DFT results

compound; symmetry; case; theory; remark; largest spin moment on one atom [μB]
RhFeLaGe₄; Pnma, No. 62; -; DFT (PBE); -; 0.890
EuAuIn; Pnma; -; PBE+U; -; 6.750
MnNb₄As; P4/mcc, No. 124; -; DFT (PBE); -; 0.900
Cr2AlTaSe6; R3; -; HSEsol; -; 2.946
AuGdAsSb; P4/nmm, No. 129; -; PBE+U; -; 6.900
VCsOF₃; Pbam, No. 55; -; PBE+U; -; 1.080
Pb2CoAs2O8; C2/m; -; PBE+U; -; 2.700
V2ReOsO8; P21/m; -; DFT (r2SCAN); -; 1.630
Rh₂MnO₄; Fd3̄m, No. 227; strained +6.75% in shear between [001] and [110]; DFT (r2SCAN); doubtful: differences from other cells or methods may come from unequal k-meshes, smearings or other settings; 3.927
ilmenite-type MnSnO3; R-3; -; PBE+U; -; 4.640
Mn2AsPS6; -; sheet, +6% biaxial strain in its plane; hybrid DFT (HSE06); -; 4.323
MnCdTe₂; Cm, No. 8; -1.5% axial strain in the [100] direction; PBE+U; -; 4.512